BN in F-43m was studied in an optimally tuned hybrid, where its theoretical energy gap equals 6.6 eV. Measurements on BN (F-43m) find a band gap of 6.4 eV (cubic). Within Boltzmann equation in r2SCAN+U, calcite-type iron borate (temperature: 300, grain: 20) (remark: without scattering by spins) is found to have a directionally averaged κL at room temperature (BTE, r2SCAN+U) of 17.06 W m-1 K-1, a r2SCAN+U BTE phonon thermal conductivity κph in the direction of poorest heat conduction at room temperature of 16.00 W m-1 K-1, a κL,max/κL,min at room temperature from the r²SCAN+U phonon BTE of 1.10 and a κl,avg at room temperature and grain size d = 20 nm from r²SCAN+U of 6.9 W m-1 K-1. Within r2SCAN, Co1 Fe2 Rh1 in Fm-3m, No. 225 is found to have a volume of 13 Å^3/atom. PtCuAs in C2/m was studied in r2SCAN, where its shear modulus of elasticity equals 27 GPa and its Young's modulus (Y) equals 75 GPa. Within r2SCAN+U, NdLuTi2O7 in Ima2 is found to have a volume of 12 Å^3/atom. Nb2MoSe in P4/nmm was studied in PBEsol, where its total magnetic moment per atom equals 0.0 μB/atom. Within r2SCAN+rVV10, a (102)-oriented surface of CdTeO3 (cadmium tellurite) in Pbca, No. 61 is found to have a surface energy σ of 0.6 J m⁻². Within Boltzmann equation in r2SCAN+U, O4 Pt1 Ti1 in Cmmm, No. 65 (temperature: 300) is found to have a directionally averaged κL at room temperature (BTE, r2SCAN+U) of 29.85 W m-1 K-1, a r2SCAN+U BTE phonon thermal conductivity κph in the direction of poorest heat conduction at room temperature of 19.07 W m-1 K-1, a κL,max/κL,min at room temperature from the r²SCAN+U phonon BTE of 2.62, an average phonon linewidth-to-frequency ratio at room temperature from the Boltzmann transport equation with r2SCAN+U of 1.77 % and a coherence fraction κC/κL at room temperature (r2SCAN+U, BTE) of 1.25 %. C2 Ti1 W1(10-17) surface in R-3m, No. 166 was studied in PBEsol, where its surface energy σ equals 2.9 J m⁻². Within PBEsol, Ge1 Mo2 Tc1 in P42/mmc, No. 131 is found to have a total magnetic moment per atom of 0.0 μB/atom. Ca3 H12 Li1 Ni4 in Im-3m, No. 229 was studied in r2SCAN, where its volumetric mass density equals 3.79 g cm⁻³, its decomposition energy ΔEd (compound minus competing phases) equals -4 meV/atom and its DOS at EF equals 0.16 per eV per atom. Within PBEsol, La2 Mg1 S2 Si2(10-14) surface in R-3m, No. 166 is found to have an E_vac − EF of 3.5 eV. Within r2SCAN, SrMg2Pd2 in I4/mmm is found to have a ⟨ε2^inter⟩ (λ = 800–2500 nm) of 27.8, a ⟨σ_abs⟩/V over the 700–1350 nm band for a small sphere in H₂O of 4.8 μm² per μm³ and a ⟨σ_abs⟩/V over the 400–700 nm band for a small sphere in H₂O of 28.6 μm² per μm³. Within HSE06, K4BC7SCl in P3m1 is found to have a ΔEf of -0.6 eV atom⁻¹. Within r2SCAN, Ag8Zn3Si2 in I-43m is found to have a total magnetic moment per atom of 0.0 μB/atom. Co1 Fe2 V1 in F-43m, No. 216 was studied in r2SCAN, where its maximum local moment m_max equals 2.97 μ_B, its Js equals 1.42 T, its abs(P(EF)) equals 56 % and its energy by which FM order is favored over the best competing order equals 113 meV per magnetic atom.